Calculated properties

Calculations on Ru on the Al site at the (101)[010] symmetric tilt grain boundary in θ-CuAl₂ (Γ = 1/0.92 atoms/nm²) with RPBE (remark: not checked against measurements; a lower structure of the clean boundary exists) yield a min E_seg vs. substitutional solute in bulk CuAl₂ (E_seg < 0: segregation favored) of -0.68 eV.